Simulation summary

r2SCAN+rVV10 run on orthorhombic Br1 N1 O3 in No. 19 finished: average Bader charge of N = 0.89 e, average Bader charge of Br = 0.43 e, average Bader charge of O = -0.44 e
r2SCAN+rVV10 run on orthorhombic Cs1 Li1 Nd2 Se4 in No. 63 (remark: 4f levels left out) finished: energy above the hull (EAH) = 0.0 meV/atom, mass per unit volume = 5.23 g cm⁻³
r2SCAN+rVV10 run on NaAg3Cl6 in Cmmm finished: Ag–Cl nearest-neighbor distance = 2.38 Å, Na–Cl nearest-neighbor distance = 2.91 Å
DFT (r2SCAN) run on Sr2MgCu4Ga3 in P-4m2 finished: bare conduction-electron plasma energy Ep = 4.88 eV, lowest principal unscreened plasma frequency = 3.94 eV, energy of the lowest plasmon mode = 12.07 eV, plasmonic figure of merit −ε′/ε″ at 633 nm = 0.97, solar absorptance at zero transmittance = 29 %, T_lum (film thickness 10 nm) = 36 %